the AlPt$_{6}$Ba$_{2}$P (11$\bar{2}$0) surface (R$\bar{3}$m) (thickness t = 13.1 Å) was studied in DFT-HSE06, where its calculated band gap equals 0.00 eV.
CoNb$_{2}$Si$_{2}$ (Immm) was studied in mBEEF, where its calculated band gap equals 0.00 eV.